Simulation summary

Ta6CN2 [P312], neutral oxygen in an interstitial position (O_i), 27-atom simulation cell; r2SCAN meta-GGA; density of states within about 0.4 eV of the Fermi level 0.327 states/eV per atom
Si4C3Ge [P-4m2]; DFT-LDA; density of states within about 0.4 eV of the Fermi level 0.160 states/eV per atom
Li [R-3m], neutral Li interstitial, under +2% of biaxial strain in the (111) plane, 36-atom cell; DFT-LDA; density of states within about 0.4 eV of the Fermi level 0.454 states/eV per atom
MoWN2 [P3m1], carbon-on-nitrogen substitution (C_N) (site 4 of 4), on 1 of 16 sublattice sites; r2SCAN meta-GGA; density of states within about 0.4 eV of the Fermi level 0.378 states/eV per atom
BiAu2In [P-6m2]; r2SCAN meta-GGA; density of states within about 0.4 eV of the Fermi level 0.340 states/eV per atom
ZrTiNO [R3m], neutral Zr vacancy, 28-atom cell; DFT (PBEsol); density of states within about 0.4 eV of the Fermi level 0.383 states/eV per atom
SnAlZr6 [Pm-3]; DFT-LDA; density of states within about 0.4 eV of the Fermi level 1.226 states/eV per atom
SnSi7 [P3m1], P substituting for Si (site 1 of 7), 1 in 28; r2SCAN meta-GGA; density of states within about 0.4 eV of the Fermi level 0.137 states/eV per atom